Computed values

r²SCAN-D4//ωB97X-D3(BJ) gives the reactant complex of the gas-phase oxidative addition Ru(C2H5)Cp(CO) + PH3 → RuH(C2H5)(PH2)Cp(CO) (singlet state) (remark: not checked against measurements) an enthalpy at 298 K relative to the separated reactants of -116.1 kJ/mol.
r²SCAN+rVV10//rev-vdW-DF2 predicts that the reaction 4 W(s) + N2H4(g) → 2 W2N(s) + 2 H2(g) (remark: not checked against measurements) has an electronic reaction energy of -1.61 eV, a reaction free energy with each gas at 1 bar (200 °C) of -2.46 eV, a reaction free energy with each gas at 1 bar (300 °C) of -2.54 eV and a reaction free energy with each gas at 1 bar (400 °C) of -2.63 eV.
r²SCAN+rVV10 predicts that a PbZr0.5Ti0.5O3(001) slab in the tetragonal P4mm phase between two O-terminated IrO2(101) contacts held at equal potential (11 cation planes thick, ending in PbO, ordered alloy, rutile IrO2 strained to fit the film, single domain, at the interface that the polarization points away from) (remark: not checked against measurements; the electrode is strained by up to 5.9%; an interface reacted; the film reconstructed here) has an areal density of contacts from the film's O to the electrode's Ir of 6.3 per nm², a shortest length of contacts from the film's O to the electrode's Ir of 1.97 Å, a mean length of contacts from the film's O to the electrode's Ir of 2.02 Å, an areal density of contacts from the film's Pb to the electrode's O of 7.3 per nm², a shortest length of contacts from the film's Pb to the electrode's O of 2.37 Å and a mean length of contacts from the film's Pb to the electrode's O of 2.46 Å.
r²SCAN+rVV10//rev-vdW-DF2 gives SiH3CH3 adsorbed on the silicon-terminated (112) face of tetragonal WSi2 already covered with 12.9 oxygen atoms per square nanometer (surface cell area 1.24 nm²) (remark: the same calculation in rev-vdW-DF2 missed its lab check on clean surfaces; the surface itself rearranges; may include a further rebuilding of the surface; it binds differently on the clean surface) a change in adsorption energy from the clean surface (positive if weaker) of -0.32 eV.
RPBE//rev-vdW-DF2 predicts that the reaction SiH4* → SiH3* + H* on Si-terminated IrSi(011) (axes b < a < c) precovered with 5.7 F per nm² (1.57 nm² cell) (remark: the layer has a lower arrangement that the search missed; the saddle has no imaginary mode on a rigid slab; the surface itself rearranges; the layer rearranges into a lower form than its reference) has an energy of the transition state relative to the gas-phase reactant of -0.47 eV.
optB88-vdW//rev-vdW-DF2 gives Si2Cl6* → SiCl2SiCl3* + Cl* over Si-terminated NbSi2(10-12) in the presence of 3.9 CH3O per nm² (surface cell area 1.53 nm²) (remark: the same calculation in rev-vdW-DF2 missed its lab check on clean surfaces' barriers; the layer rearranges into a higher form than its reference, and a lower one may exist; it binds differently on the clean surface) an energy of the transition state less that on the clean surface, both relative to the gas of -0.08 eV.
rev-vdW-DF2//r²SCAN+rVV10 gives the etch step (*Ge)GeCl3 + Cl(g) → *Ge• + GeCl4(g) (Cl• breaking the last Ge-Ge back bond; once the site has reacted with 2 HCl) on Ge(111) with one H bonded to every outermost Ge atom (1.25 nm² surface cell) (remark: r2SCAN+rVV10 missed its lab check on barriers; a barrierless path may exist; semilocal DFT tends to lower or remove radicals' barriers; without the halogen atom's spin-orbit coupling) a transition-state energy (relative to the separated reactants) of -0.31 eV.
ωB97M-V//ωB97X-D3(BJ) predicts that the homogeneous gas reaction in which IrF6 and Ga(CH3)3 swap ligands to yield Ir(CH3)F5 and Ga(CH3)2F (remark: not checked against measurements; DFT didn't confirm the whole path; strong spin-orbit coupling is left out) has a transition-state enthalpy at 298 K (relative to the separated reactants, quartet path, step 2 of 2) of -123.6 kJ/mol.
r2SCAN predicts that an ordered alloy with P on 1 of 16 Ru sites in Ru (space group P63/mmc) (neutral Ru15P cell of symmetry Pm, in tension along [0001], other stresses relaxed) (remark: run without spin, though a magnetic state lies lower at the highest stress; the cell distorts with no load, and only one orientation of that was followed) has a true tensile stress (at 1% tensile strain) of 4.25 GPa, a true tensile stress (at 2.5% tensile strain) of 10.3 GPa, a true tensile stress (at 5% tensile strain) of 19.4 GPa, a true tensile stress (at 7.5% tensile strain) of 26.9 GPa, a true tensile stress (at 8.8% tensile strain) of 29.4 GPa and a true tensile stress (at 10% tensile strain) of 30.9 GPa.
r²SCAN+rVV10 gives Pca2₁ Hf0.5Zr0.5O2 with 6.25% La on cation sites and 3.12% H on anion sites (σ = 0, Hf15Zr15La2O62H2 SQS (one configuration), homogeneous P reversal through P4_2/nmc) a volume per cation site (at the transition state) of 34.24 Å³ and a computed band gap (at the transition state) of 4.58 eV.
LAK on r²SCAN geometries gives bulk BAs (F-43m) in which 1.56% of the arsenic sites are occupied by sulfur (impurity density 5.7×10²⁰ cm⁻³) (neutral dopants on a regular lattice, r2SCAN cell of the dopant-free crystal, SOC off) (remark: not checked against measurements) a dopant scattering potential for electrons (rms matrix element times cell volume, between states 0.66 Å⁻¹ apart and 0.01 eV from the band edge) of 25 eV Å³.
r²SCAN+rVV10 predicts that a free-standing fluorite (Fm-3m) CeO2(100) slab with 6 cation layers (O adatoms bound as peroxide, 1 per 29 Å² on each surface) (remark: not checked against measurements) has a mean cation Bader charge in cation layer 1 (counted from the surface, mean of both faces) of 2.34 e, a mean cation Bader charge in cation layer 2 (counted from the surface, mean of both faces) of 2.38 e and a mean cation Bader charge in cation layer 3 (counted from the surface, mean of both faces) of 2.38 e.
harmonic transition-state theory on RPBE//rev-vdW-DF2 predicts that IrF6* → IrF5* + F* on Ir(211) with 11.0 × 10¹⁴ F atoms/cm² present beforehand (surface cell area 1.09 nm²) (remark: the layer rearranges into a higher form than its reference, and a lower one may exist; the barrier may be too high, as the path starts above the reactants' lowest state; a lower path, on which other bonds change too, may exist; may be too fast, as any rise to the separated fragments isn't counted; the reactant is unbound in this method, so this means little) has a log10 of the forward rate constant in s⁻¹ (200 °C) of 3.6, a log10 of the forward rate constant in s⁻¹ (300 °C) of 5.2 and a log10 of the forward rate constant in s⁻¹ (400 °C) of 6.4.
DD-r²SCAN predicts that the O-Al pair (O_i–Al_Ga) in monoclinic InGaZnO4 (IGZO) (space group P2/m) (no cation disorder, net spin moment per supercell 0 μB in charge state +2 and 1 μB in charge state +1) (remark: from an extrapolated curve; such values missed their lab check) has a relaxation energy (charge +2, from the geometry of charge +1) of 2.65 eV and a relaxation energy (charge +1, from the geometry of charge +2) of 4.71 eV.
LAK on r²SCAN geometries predicts that a Zn atom (bonded to 4 O; 3.00 Å from the defect) at interstitial H (charge +1; as a hydroxyl; nearest metals Ga at 2.5 Å, Zn at 2.6 Å, Zn at 2.7 Å, Ga at 2.8 Å and Zn at 3.0 Å) in amorphous gallium zinc oxide with an atomic Ga:Zn ratio of 1:2 (remark: such values missed their lab check; a learned potential made the glass; includes a lasting rearrangement of the glass) has a quadrupole coupling C_Q of ⁶⁷Zn of 22.1 MHz.
r²SCAN on HSE06 geometries gives Ge on Ga's site next to N on O's site in β-Ga2O3 (space group C2/m) (charge +1, spin 1/2, on the Ga site with 4 O at a mean 1.84 Å and the O site with 3 Ga at a mean 1.87 Å, about C1 symmetry, nucleus: Ga with 5 O at 1.94 to 2.09 Å and 1 N at 2.01 Å, 2.01 Å from the atom with the most spin) a quadrupole coupling eQVzz/h of ⁶⁹Ga of 15.0 MHz and a net spin on the atom (in its Voronoi cell) of -0.007 electrons.